DFT results

| crystal | symmetry | case | functional | result |
|---|---|---|---|---|
| LiUCo₂B₈ | Pmc2₁, #26 | - | r2SCAN | compression modulus 205 GPa |
| Sc₄SeS₃ | Pm-3m, #221 | - | r2SCAN | formation energy -2.01 eV per atom |
| RhSi₂ | Fm-3m, #225 | - | r2SCAN | formation energy -0.49 eV per atom |
| Cs3AsTe3 | P21/m | (001) surface | r2SCAN+rVV10 | VBM depth below vacuum 3.50 eV |
| Hf2TiN3 | I4/mmm | - | r2SCAN+DMFT at 600 K with no U on the anions, paramagnetic, from the conductivity under 0.5 eV | DMFT plasma frequency from the optical conductivity below 0.5 eV 6.62 eV |
| WGe₂ | I4/mmm, #139 | - | G0W0@r2SCAN | inelastic lifetime τ of 2 eV electrons in the G0W0 approximation 16.2 fs; inelastic mean free path of electrons at 2 eV from one-shot GW 10.0 nm; inelastic mean free path of electrons at 5 eV from one-shot GW 2.6 nm; G0W0 hole lifetime at 2 eV 15.9 fs; hot-hole inelastic mean free path λ_h at 2 eV from one-shot GW 6.8 nm |
| Cu₃In₂GaSe₆ | C2, #5 | - | r2SCAN | compression modulus 64 GPa |
| Bi₂GeTeO₈ | P-1, #2 | - | r2SCAN+rVV10 | ρ_calc 8.55 g cm⁻³; E_compound − E_competing phases 22 meV atom⁻¹; E_coh 4.33 eV per atom |
| UNbO5 | Pbcm | - | r2SCAN | site magnetic moment (max.) 0.87 μB; μ_0M 0.00 T; energy gain of the FM state over the most stable alternative spin configuration -10 meV per magnetic atom |
| Li2IrH3 | Immm | - | PBEsol | formation energy -0.38 eV per atom |
| Sr₁₁GaSb₉ | Iba2, #45 | - | HSE06 | calculated smallest valence-to-conduction band separation at the same k-point 1.46 eV |
| Li₂Ga₃AlAs₂Te₄ | Cm, #8 | - | r2SCAN+rVV10 | formation energy -0.62 eV per atom |